| Formula | Symmetry | System | Theory | Remark | Result |
|---|---|---|---|---|---|
| hexagonal KInO₂ | P6₃/mmc | - | HISS | - | computed band gap 4.62 eV |
| orthorhombic SnGe₅Si₂ | Amm2 | substitutional carbon on the silicon site, 1 in 8 | r²SCAN0 | doubtful | computed widest gap near the Fermi level 0.857 eV; computed gap between filled and empty levels 0.857 eV |
| orthorhombic TaW₂Mo | Imm2 | neutral tantalum vacancy, 36-atom cell | BEEF-vdW | - | density of states within about 0.4 eV of the Fermi level 0.557 states/eV per atom |
| tetragonal Hf₂Ta₃Nb₂C₇ | I4mm | substitutional boron on the carbon site (site 6 of 7), 7.14% B | GGA-PBEsol | - | density of states within about 0.4 eV of the Fermi level 0.300 states/eV per atom |
| orthorhombic Ta₂VRu₅ | Pbam | - | PET-OMat-S (machine-learned potential) | - | formation energy -0.31 eV per atom |
| tetragonal Pt₃Cu₂Al₁₀ | I4/mmm | neutral hydrogen interstitial defect, 30-atom cell | r²SCAN | - | density of states within about 0.4 eV of the Fermi level 0.324 states/eV per atom |
| Au2InSn | - | (11-20) film, about 8 Å thick (on the ordered crystal's own axes), with Al for the outermost In | HSE06 | - | work function 4.62 eV |
| tetragonal Sc₂SnO₂ (100) | I4/mmm | 7.1 Å film | SG4 | - | computed band gap 0.00 eV |
| TiCo2Al2 | I4/mmm | neutral Al vacancy, 25-atom cell, from the pure elements | GGA-PBEsol | - | formation energy 2.89 eV |
| tetragonal Ti₂Pd₂GaBi | I4̄2d | - | GGA-PBEsol | - | electron effective mass 0.82 electron masses |
| orthorhombic Ir₃CoSi₂ (110) | Pmc2₁ | 3.5 Å film | SevenNet-l3i5 (machine-learned potential) | - | surface energy 2.41 J/m² |
| monoclinic MgSb₂F₈ | C2/m | - | rVV10 | - | volume 14.4 Å³ per atom |
| hexagonal WMoRu₃Co₃ | P6̄m2 | substitutional iron on the ruthenium site, 1 in 9 | AM05 | doubtful: it includes the strain energy of another functional's geometry | substitution energy -0.02 eV |
| trigonal Ta₅Al₃C | P3̄1m | substitutional zinc on the aluminum site, 1 in 18 | HISS | - | density of states within about 0.4 eV of the Fermi level 0.271 states/eV per atom |
| hexagonal Hf₃C₂Si | P6₃/mmc | substitutional germanium on the silicon site, 25% Ge | HSE06 | - | density of states within about 0.4 eV of the Fermi level 0.226 states/eV per atom |
| NbW₂Mo | - | (010) surface slab, about 9 Å thick (on the ordered crystal's own axes), with Ta for the outermost Mo | rev-vdW-DF2 | - | work function 5.04 eV |